First-principles data

| Compound | Case | Method | Post-reaction bond distance R(Si-N) of the newly formed bond [Å] | Post-reaction bond distance R(H-N) of the newly formed bond [Å] |
|---|---|---|---|---|
| β-Si3N4(0001) with 6.0 NH2 and 6.0 NH per nm² | reaction N-SiH2(NH2)* + NH3 → N-SiH(NH2)2* + H2 (co-reactant's ligand exchange; following N-H* + SiH2(NEt2)2 → N-SiH2(NEt2)* + HNEt2 and then N-SiH2(NEt2)* + NH3 → N-SiH2(NH2)* + HNEt2; the grafted Si is bonded to one NH of the surface), 1.50 nm² cell | r2SCAN+rVV10 | 1.73 | 1.01 |